Calculated properties

Compound  Symmetry  Theory  Remark  ΔE_mix vs. Cm GaAl3B2P6 and Cm GaAl3B2As6 [meV atom⁻¹]
Al3As5B2GaP  Cm  GGA-PBE  -  21.53
GaAl3B2AsP5  Cm  WC  doubtful: it includes the strain energy of another functional's geometry  -6.863